CoTeS2 (R-3m) | MVS | density of states within about 0.4 eV of the Fermi level: 0.425 states/eV per atom
TiRh2Al8 (Immm), neutral missing Al atom (next to 8 Al, 2 Rh and 2 Ti), supercell size: 33 atoms | r2SCAN | density of states within about 0.4 eV of the Fermi level: 0.408 states/eV per atom
MgYCu4 (F-43m) | r2SCAN-L | density of states within about 0.4 eV of the Fermi level: 0.454 states/eV per atom
Pt7Cu (Fm-3m), Sb substituting for Cu, 1 in every 4 substituted | PBEsol (remark: doubtful) | density of states within about 0.4 eV of the Fermi level: 1.092 states/eV per atom